Calculated properties

Q: What does HSE06 give for Ga$_{2}$STe$_{2}$ in #9 (remark: doubtful: it includes the strain energy of another functional's geometry)?
A: The energy of mixing from Ga2S3 and Ga2Te3 in the I41md structure is -10.62 meV/atom.

Q: What does PBEsol give for Ga$_{2}$S$_{2}$Te in #109 (remark: doubtful: the cell and its end members may not have kept one structure)?
A: The energy of mixing from Ga2S3 and Ga2Te3 in the I41md structure is -37.88 meV/atom.

Task: estimate the r2SCAN+D3(BJ) result for Ga$_{4}$STe$_{5}$ in #8 (remark: doubtful: it includes the strain energy of another functional's geometry).
Answer: energy of mixing from Ga2S3 and Ga2Te3 in the I41md structure -8.774 meV/atom